Simulation summary

RPBE//rev-vdW-DF2 gives SiCl$_2$ on Mo(110) with 14.3 preadsorbed Si atoms per nm² (A = 1.12 nm²) (remark: the same calculation in rev-vdW-DF2 missed its lab check on clean surfaces; the surface itself rearranges; the layer rearranges into a higher form than its reference, and a lower one may exist) an adsorption energy, with more negative values meaning stronger binding of -0.98 eV and an adsorption energy penalty vs. the clean surface (positive = weaker binding) of 1.13 eV.
optB88-vdW//rev-vdW-DF2 predicts that Sc(N(CH3)2)3 adsorbed on Al/Sc-terminated Al3Sc(111) (remark: the same calculation in rev-vdW-DF2 missed its lab check) has an adsorption energy, with more negative values meaning stronger binding of -2.93 eV and a formation energy ΔE$_f$ with respect to solid scandium and gaseous CH$_4$, NH$_3$ and H$_2$ of 1.61 eV.
vdW-DF2 predicts that N$_2$(ads) on TiN(111) with NH termination, one NH on every next nitrogen lattice site (intact molecule, surface coverage 1.08 nm^-2) (remark: not checked against measurements; an idealized termination) has an E$_{ad}$ (negative values indicate attraction to the surface) of -0.13 eV.
optB88-vdW//rev-vdW-DF2 predicts that MoF$_4$ on Si-terminated hexagonal MoSi$_2$(10$\bar{1}$1) (remark: the same calculation in rev-vdW-DF2 missed its lab check; the surface itself rearranges) has an adsorption energy, with more negative values meaning stronger binding of -2.72 eV and an E$_{form}$ (ref. Mo(s), HF(g), H$_2$(g)) of -2.74 eV.